We ran r2SCAN on ordered CuIn$_{0.5}$Ga$_{0.5}$O$_{2}$ (space group #164) (T = 600 K) and found that its median group velocity of heat-carrying phonons along the direction of lowest thermal conductivity is 2.0 km/s and its κ-weighted median phonon lifetime for transport along the least conductive direction is 6.4 ps. We ran r2SCAN on Ca2 O4 Pt1 (space group #55) (T = 300 K) and found that its median group velocity of heat-carrying phonons along the direction of lowest thermal conductivity is 2.0 km/s and its κ-weighted median phonon lifetime for transport along the least conductive direction is 10 ps. When C49 zirconium disilicide (T = 300 K) is calculated with r2SCAN, the median group velocity of heat-carrying phonons along the direction of lowest thermal conductivity is 3.4 km/s and the κ-weighted median phonon lifetime for transport along the least conductive direction is 25 ps. We ran r2SCAN on GdOCl (space group P4/nmm) (at 600 K) and found that its median group velocity of heat-carrying phonons along the direction of lowest thermal conductivity is 1.2 km/s and its κ-weighted median phonon lifetime for transport along the least conductive direction is 2.7 ps. We ran r²SCAN+rVV10 on Ca2Bi2Se5 (space group P-3m1) (at 300 K) and found that its median group velocity of heat-carrying phonons along the direction of lowest thermal conductivity is 0.86 km/s and its κ-weighted median phonon lifetime for transport along the least conductive direction is 85 ps. We ran r²SCAN+rVV10 on CsPSeS2 (space group Immm) (at 300 K) and found that its median group velocity of heat-carrying phonons along the direction of highest thermal conductivity is 1.7 km/s and its median relaxation time τ of the heat carriers in the direction of maximum thermal conductivity is 3.8 ps. We ran r2SCAN on Ga4 Mg1 O7 (space group #15) (T = 300 K) and found that its median group velocity of heat-carrying phonons along the direction of lowest thermal conductivity is 1.9 km/s and its κ-weighted median phonon lifetime for transport along the least conductive direction is 14 ps. When Cr1 Nd1 S3 (space group #62) (T = 600 K) is calculated with r2SCAN, the median group velocity of heat-carrying phonons along the direction of highest thermal conductivity is 2.0 km/s and the median relaxation time τ of the heat carriers in the direction of maximum thermal conductivity is 3.1 ps.